Computed values

formula, case, method, remark, segregation energy from its most stable site in bulk Ru (negative if bound) (most stable site) [eV]
Cu impurity at the hcp Ru (10-13)[1-210] symmetric tilt GB, solute coverage 1.5 atoms/nm², RPBE, the same calculation in r2SCAN missed its lab check, -0.56